Computed values

We ran r2SCAN+rVV10 on HgCd2Te2Se [No. 36] and found that its compression modulus is 45 GPa.